crystal, space group, system, method, remark, calculated bandgap energy [eV], experiment
InNiBi, F-43m, "(110) surface, 4.5 Å film", DFT (LDA), -, 0.00, -
PdPt3Te8, R-3, -, DFT (r2SCAN), -, 0.00, -
Cr2GaC, "R-3m, No. 166", "(11-20) face, t_film = 5.7 Å", HSE12, -, 0.00, "bulk Cr2GaC (Cr2AlC type, P63/mmc): band gap 0 eV (a metal, no gap)"
WOF3, "Cmcm, No. 63", "ultrathin sheet, number of layers: 1", HSEsol, -, 0.00, -
Pd2P, Fm-3m, "(110) surface, 10.0 Å film", hybrid DFT (HSE06), -, 0.00, -
SrPO3F, "P21/c, No. 14", "(001) face, t_film = 3.4 Å", HSEsol, -, 6.30, -
Y3IrO, "Cmcm, No. 63", "(100) face, t_film = 7.3 Å", hybrid DFT (HSE06), -, 0.00, -
TiTaW2, "F-43m, No. 216", "(110) face, t_film = 11.2 Å", hybrid DFT (HSE06), -, 0.00, -
NaMgCuF6, "P312, No. 149", "(11-20) face, t_film = 7.7 Å", HISS, "doubtful: the run may have ended in a false, metastable or unconverged electronic or spin state", 3.59, -
CaV2Ga4, "I4/mmm, No. 139", "(101) face, t_film = 8.1 Å", HISS, -, 0.00, -
CaAu3Zn3, "P63/m, No. 176", "(0001) face, t_film = 4.2 Å", DFT (r2SCAN), -, 0.00, -
Sc2Ti2Sn2N, I4/mmm, "(001) surface, 22.1 Å film", DFT (PBEsol), -, 0.00, -
Fr2TaOCl5, "I4mm, No. 107", -, hybrid DFT (HSE06), -, 4.17, -
ordered InTe0.5Se0.5, "P-3m1, No. 164", "ultrathin sheet, 2L", HSE06+D3(BJ), -, 1.57, -
Ta4Mo5, "I4/mmm, No. 139", "(110) face, t_film = 13.6 Å", MS0, -, 0.00, -
ScHf2NiCu2Al3, "Amm2, No. 38", "(010) face, t_film = 22.3 Å", r2SCAN+rVV10, -, 0.00, -
RbIn4I5, -, "(100) film, about 11 Å thick ({310} on the underlying cubic axes), with Au for the outermost In", HSEsol, -, 2.13, -
SrPbZn2O2S2, P3m1, -, rev-vdW-DF2, -, 2.21, -
Cu2GeO3, "Cc, No. 9", "(010) face, t_film = 5.3 Å", HISS, -, 3.02, -
V6CrMo4In, "Imm2, No. 44", -, HSE12s, -, 0.00, -
Mg2Cd2Hg4Te3Se5, "I4mm, No. 107", -, hybrid DFT (HSE06), -, 0.00, -
Ga3AlP3As, Pmm2, -, SCAN+rVV10, -, 1.69, -
NaRhS2, P-3m1, -, HSE12s, -, 2.39, -
CaMg5Sn6, -, "(010) film, about 14 Å thick ({110} on the underlying tetragonal axes)", HSE03, -, 0.00, -